DFT results

| crystal | space group | system | method | remark | substitutional energy [eV] |
|---|---|---|---|---|---|
| SrMg11Pt | C2/m | La-for-Sr substitution, 1 in 4 | r²SCAN | - | -0.5 |
| Cd2GeAs4 | Pnma | Sb substituting for Ge, 1 in 4 | r²SCAN+rVV10+SOC | doubtful: it includes the strain energy of another functional's geometry | 0.9 |
| ordered Ga0.2Al0.8P0.8As0.2 | I-4 | Sb-for-P substitution, 1 in 16 | r²SCAN | - | 1.3 |
| 2H-TaSe2 | P63/mmc | Nb substituting for Ta, 1 in 8 | mBEEF | doubtful: it includes the strain energy of another functional's geometry | -0.3 |
| SnS2 | I41/amd | C substituting for S, 1 in 16 | HSE | doubtful: it includes the strain energy of another functional's geometry | 5.4 |
| Th2S3-type titanium(III) oxide | - | Pb-for-Ti substitution (site 2 of 2), 1 in 16 | PET-OMat-S (machine-learned potential) | - | 7.1 |
| Ca2SnO4 (calcium orthostannate) | Pbam | H-for-O substitution (5-fold site), 1 in 32 | HSE | doubtful: it includes the strain energy of another functional's geometry | 5.7 |
| RhNi3Al4 | P4/mmm | Co-for-Ni substitution (site 1 of 2), 1 in 12 | HSE | - | 0.7 |
| NaBiZr2O6 | R3 | Sb-for-Bi substitution, 1 in 4 | r²SCAN+rVV10 | - | 0.2 |
| NbCoAl5 | P4/mmm | Fe-for-Co substitution, 1 in 4 | HSE | - | 1.2 |
| ordered Sn0.625Ge0.375O | Pmm2 | Pb-for-Sn substitution (site 4 of 5), 1 in 10 | r²SCAN+rVV10 | - | 0.3 |
| monoclinic Cu2SiS3 | Cc | In-for-Si substitution, 1 in 6 | HSE | doubtful: it includes the strain energy of another functional's geometry | 0.9 |
| Zr2PdNiCu2In2 | P-4m2 | Ag-for-Ni substitution, 1 in 4 | optPBE-vdW | doubtful: it includes the strain energy of another functional's geometry | 0.7 |
| B2 YIn | - | Ta-for-Y substitution, 1 in 16 | rMS-RPBEl | doubtful: it includes the strain energy of another functional's geometry | 3.0 |
| Mg3Au12In | P4/mmm | Cd substituting for Au (site 4 of 5), 1 in 24 | SCAN+rVV10 | doubtful: it includes the strain energy of another functional's geometry | 0.1 |
| Ti5Sn3 | P63/mcm | Lu-for-Sn substitution, 1 in 12 | SCAN+rVV10 | doubtful: it includes the strain energy of another functional's geometry | 2.8 |